transition-state theory on r2SCAN+rVV10 gives a P monomer on the bare WC(0001) surface with W termination (remark: this method missed its lab check on barriers) a hopping rate per path in the easiest direction at 25 °C of 130 s⁻¹, a hopping rate per path in the easiest direction at 100 °C of 16000 s⁻¹, a hopping rate per path in the easiest direction at 250 °C of 3.9e+06 s⁻¹ and a hopping rate per path in the easiest direction at 400 °C of 8.3e+07 s⁻¹.
r2SCAN+rVV10 predicts that Hf₀.₇₅Zr₀.₂₅O₂ with the monoclinic P21/c structure, Sc acceptors on 12.5% of the cation sublattice, O-site vacancies (3.12%) providing charge compensation (relaxed lattice parameters and positions (zero stress), one Hf₂₁Zr₇Sc₄O₆₂ SQS, no configurational averaging) has a mean BEC of Sc of 3.87 e, a mean BEC of Hf of 5.09 e, a mean BEC of Zr of 5.17 e and a mean BEC of O of -2.56 e.
RPBE//rev-vdW-DF2 gives the reaction WO(CH3)Cl3* + H* → WOCl3* + CH4* on W(110) (remark: this method puts whole depositions too far uphill) a reaction energy with each species adsorbed separately of -0.89 eV.
rev-vdW-DF2 gives the dissociation of Ta(CH₃)₂* into Ta(CH₂)(CH₃)* and H* on N-terminated ε-TaN(10-11) (remark: this method puts whole depositions too far uphill) a reaction energy with each species adsorbed separately of -0.73 eV.